First-principles data

Formula, Space group, Theory, Result
triclinic C4H8ClN5, P-1, r2SCAN+rVV10, me* (18° from [011]) 1.7 mₑ; electron effective mass along a direction 11° from [100] 2.7 mₑ; me* (4° from [01−1]) 11 mₑ
RbBaUO4, I4mm, r2SCAN+U, electron effective mass 3.00 mₑ
triclinic VZnO3, P-1, HSE06, largest magnitude of the magnetisation integrated over one V-centred atomic sphere 0.77 μ_B
trigonal AuPtSrBa, P3m1, r2SCAN, color coordinate L* 67; color coordinate a* 5; CIELAB b* 17; chroma C* 18
orthorhombic AlCa3P3, Cmce, r2SCAN, energy above the hull (EAH) 23 meV atom⁻¹; cohesive energy 4.11 eV/atom; theoretical density 2.44 g cm⁻³
tetragonal In12MgLa3, P4/mmm, r2SCAN, ε1 at 633 nm -22; imaginary part of the relative permittivity at 633 nm 24
orthorhombic MoW2NbS8, Pmm2, r2SCAN+rVV10, R at λ = 450 nm 41 %; R at λ = 550 nm 35 %; R at λ = 633 nm 33 %; R at λ = 650 nm 32 %
orthorhombic Al5Ru6W, Cmmm, r2SCAN, main component Vzz of the EFG tensor at W -1.38 ×10²¹ V/m²; electric field gradient asymmetry η at the tungsten nucleus 0.47